## amorphous phase of In-Ga-Zn-O with 3:1:2 cation stoichiometry, H atom (neighbours Ga at 1.58 Å (which has 3 O), In at 2.24 Å (5 O); nearest O at 2.64 and 2.64 Å) at interstitial H (charge -1; as H on metal; nearest metals Ga at 1.6 Å, In at 2.2 Å, Zn at 3.2 Å, Zn at 3.3 Å and Zn at 3.3 Å)
r2SCAN results
remark: such values missed their lab check, which had only other elements; a learned potential made the glass; usually not the lowest form at this charge
²H QCC (C_Q): 0.078 MHz
η (EFG): 0.11

## molybdenum in Im-3m, #229, vacancy-mediated jump of one Rh solute atom into an adjacent vacant Mo site, jump vector (0.5, 0.5, 0.5) in fractional coordinates, jump length 2.73 Å
PBEsol results
remark: not checked against measurements
forward hop barrier: 0.87 eV

## amorphous HfO2 with 6.7×10¹⁴ OH/cm², reaction O-[C6H11]* + HfCp(NMe2)3 → O-Hf(C5H5)(NMe2)2* + [C6H11]NMe2 (HfCp(NMe2)3 = (cyclopentadienyl)tris(dimethylamido)hafnium) at a full inhibitor layer of 3-hexyne (bound by hexyne + H* → C6H11*; 2.5 per nm²), less one molecule per cell,, simulation cell cross-section 1.19 nm²
ωB97M-V//r2SCAN+rVV10 results
remark: not checked against measurements; one patch of a glass that a learned potential made
reaction energy from the separated reactants to the adsorbed products: -1.95 eV
ΔE_rxn (separated reactants → separated products): -1.23 eV

## zirconium adatom on the silicon-terminated (021) face of C49-phase ZrSi2, most stable of the surface-atom displacements tried in the original surface cell
PBEsol results
remark: the same calculation in r2SCAN missed its lab check on pure metals' adatoms; a lower path may exist; uses lower magnetic states in which it wasn't relaxed
energy barrier to migration at right angles to [100]: 1.35 eV
Q_⊥ (E_f + E_m) for diffusion perpendicular to [100], stoichiometric crystal at 300 °C: 3.29 eV